Calculated properties

- B2 Mg1 O4 in C2/c, #15: Boltzmann equation in the hybrid HSE06 share of the lattice thermal conductivity that is tunnelling between modes at 300 K by the Boltzmann equation in HSE06 2.68 %, ratio of the lattice thermal conductivity in HSE06 at 300 K in the best direction to that in the worst 2.5, lattice thermal conductivity in HSE06 at 300 K in the worst direction 11.32 W/(m K), mean width of the phonons, as a share of their frequency, in HSE06 at 300 K 0.9 %, mean lattice thermal conductivity at 300 K by the Boltzmann equation in HSE06 19.03 W/(m K)